formula & symmetry & system & functional & remark & surface energy [J/m2] \\
\hline
CaCuZnAl & R3m & (11-20) surface, 8.5 Å film & BLYP & doubtful: it includes the strain energy of another functional's geometry & 0.64 \\
BaTiH4 & R-3m & (11-20) surface, 8.6 Å film & BLYP & doubtful: it includes the strain energy of another functional's geometry & -0.31 \\
(100)-oriented AlAsO4 surface & Cmmm & film thickness 15.0 Å & vdW-DF-cx & doubtful: it includes the strain energy of another functional's geometry & 2.41 \\
K2AgAuS2 & C2/m & (010) surface, 9.5 Å film & TM & doubtful: it includes the strain energy of another functional's geometry & 0.27 \\
MgBeZn2O4 & I-42m & (100) surface, 11.0 Å film & GGA-PBEsol & - & 2.70 \\
(001)-oriented orthorhombic CaGeO3 perovskite surface & - & film thickness 7.9 Å & HISS & doubtful: it includes the strain energy of another functional's geometry & 1.32 \\
(10-10)-oriented Y6FeSn2 surface & P-62m & film thickness 7.0 Å & r²SCAN & doubtful: it includes the strain energy of another functional's geometry & 1.18 \\
(110)-oriented La2IrPd surface & P4/mmm & film thickness 7.6 Å & GGA-PBEsol & - & 0.93 \\